1. TiNbLi2 (P4/mmm, #123): PBEsol (remark: doubtful: the cell and its end members may not have kept one structure) ΔH_mix relative to NbLi (Pm-3m) and TiLi (Pm-3m) -16.25 meV/atom